crystal; space group; case; functional; remark; result
monoclinic ZrO2; P2_1/c; Li at the Zr position, charge -2, spin 1/2, about C1 symmetry, nucleus: O with 3 Zr at 2.03 to 2.18 Å, 2.85 Å from the atom with the most spin; PBEsol on HSE06 geometries; this charge is never the stable one; "¹⁷O Fermi contact term -4.02 MHz; ¹⁷O dipolar hyperfine coupling T (A∥ = a_iso + 2T) -8.95 MHz; ¹⁷O nuclear quadrupole coupling e²Qq/h -1.12 MHz; Voronoi atomic spin population ρ 0.056 electrons"
baddeleyite-type HfO2; -; complex of a Li interstitial and Sr at the Hf position, charge 0, spin 1/2, about C1 symmetry, nucleus: O with 1 O at 2.11 Å and 4 Hf at 2.17 to 2.70 Å, with the most spin; DFT-HSE06; this charge is never the stable one; "¹⁷O Fermi contact term -79.6 MHz; ¹⁷O dipolar hyperfine coupling T (A∥ = a_iso + 2T) -88.4 MHz; ¹⁷O nuclear quadrupole coupling e²Qq/h -8.39 MHz; asymmetry parameter η 0.14; Voronoi atomic spin population ρ 0.541 electrons; N_s↑ − N_s↓ in the atom's PAW sphere 0.013 electrons"
alpha-Al2O3; R-3c; Ag at the Al position, charge +1, spin 1/2, about C1 symmetry, nucleus: O with 4 Al at 1.84 to 2.01 Å, 4.22 Å from the atom with the most spin; DFT-HSE06; -; "¹⁷O Fermi contact term -5.82 MHz; ¹⁷O dipolar hyperfine coupling T (A∥ = a_iso + 2T) -3.18 MHz; ¹⁷O nuclear quadrupole coupling e²Qq/h 2.17 MHz; asymmetry parameter η 0.76; Voronoi atomic spin population ρ 0.017 electrons; N_s↑ − N_s↓ in the atom's PAW sphere 0.001 electrons"
beta-Ga2O3; C2/m; Li on Ga's site next to S on O's site, charge +1, spin 1/2, on the Ga site with 4 O at a mean 1.84 Å and the O site with 3 Ga at a mean 1.91 Å, about C1 symmetry, nucleus: O with 1 S at 1.59 Å, 1 Ga at 1.94 Å and 1 Li at 1.94 Å, 1.59 Å from the atom with the most spin; DD-PBE0 on HSE06 geometries; this charge is never the stable one; "¹⁷O Fermi contact term -14.9 MHz; ¹⁷O dipolar hyperfine coupling T (A∥ = a_iso + 2T) -26.0 MHz; ¹⁷O nuclear quadrupole coupling e²Qq/h -10.2 MHz; Voronoi atomic spin population ρ 0.140 electrons"
ordered Hf0.5Zr0.5O2; Pc; complex of F at the O position and C at the O position, polar orthorhombic phase, Hf and Zr in alternate (001) planes, charge -2, spin 1/2, on the O site with 1 Hf and 2 Zr at a mean 2.11 Å and the O site with 2 Hf and 2 Zr at a mean 2.19 Å, about C1 symmetry, nucleus: O with 2 Hf at 2.13 to 2.18 Å and 2 Zr at 2.14 to 2.18 Å, 2.18 Å from the atom with the most spin; PBEsol on HSE06 geometries; -; "¹⁷O Fermi contact term -0.01 MHz; ¹⁷O dipolar hyperfine coupling T (A∥ = a_iso + 2T) -5.82 MHz; ¹⁷O nuclear quadrupole coupling e²Qq/h -0.83 MHz; Voronoi atomic spin population ρ 0.075 electrons"
MgO; Fm-3m; Ga on Mg's site next to a vacancy of O, charge 0, spin 1/2, about C4v symmetry, nucleus: O with 5 Mg at 2.09 to 2.10 Å and 1 Ga at 2.34 Å, 2.34 Å from the atom with the most spin; PBEsol on HSE06 geometries; -; "¹⁷O Fermi contact term -62.1 MHz; ¹⁷O dipolar hyperfine coupling T (A∥ = a_iso + 2T) -6.61 MHz; ¹⁷O nuclear quadrupole coupling e²Qq/h -0.97 MHz; Voronoi atomic spin population ρ 0.051 electrons"
cubic Y2O3; -; Ti at the Y position, charge +2, spin 1/2, on the Y site with 6 O at a mean 2.28 Å, about C1 symmetry, nucleus: O with 1 Ti at 1.96 Å and 3 Y at 2.39 to 2.53 Å, 2.94 Å from the atom with the most spin; PBEsol on HSE06 geometries; -; "¹⁷O Fermi contact term -2.51 MHz; ¹⁷O dipolar hyperfine coupling T (A∥ = a_iso + 2T) -8.85 MHz; ¹⁷O nuclear quadrupole coupling e²Qq/h -0.63 MHz; Voronoi atomic spin population ρ 0.058 electrons"